Simulation summary

1. V_O–F complex near the o-HfO2(100)/a-SiO2 interface, 0.3 Å beyond interface 1, inside orthorhombic HfO2: HISS (remark: one site in one model; not checked against measurements) reaction energy for defect passivation by F2 molecules (negative for exothermic), Fermi level at gap centre of orthorhombic-phase HfO2 -4.66 eV, passivation reaction energy (negative if exothermic) from HF, releasing 1/2 H2 (Fermi level at mid-gap of orthorhombic HfO2) -1.62 eV